## Sn substituting for Cu at the (101)[010] symmetric tilt grain boundary in θ-CuAl₂, areal solute density 1.08 atoms/nm²
RPBE results
remark: not checked against measurements; a lower structure of the clean boundary exists
segregation energy from the same sort of site in bulk CuAl2 (negative if bound) (most stable site): -0.35 eV